r2SCAN meta-GGA run on cubic Sc2O3 [Ia-3, cubic], pair made of Zr substituting for Sc and an O vacancy, net charge +1, at the Sc lattice position having 6 O atoms 2.08 to 2.16 Å away (remark: such values missed their lab check, which had only other elements) finished: initial-state Sc 2p BE shift vs. pristine bulk (one atom at 2.6 Å from the defect center, lower-valued of 2 distinct environments there) = 0.01 eV, initial-state Sc 2p core-level binding energy shift relative to the pristine crystal for an atom 2.6 Å from the defect center (higher value of 2 inequivalent site types at that distance) = 0.16 eV, initial-state Sc 2p BE shift vs. pristine bulk (one atom, 2.9 Å from defect center) = 0.21 eV, initial-state Sc 2p BE shift vs. pristine bulk (one atom, 3.3 Å from defect center) = 0.31 eV, initial-state Sc 2p BE shift vs. pristine bulk (one atom, 3.6 Å from defect center) = 0.29 eV, initial-state Sc 2p BE shift vs. pristine bulk (one atom, 3.7 Å from defect center) = 0.26 eV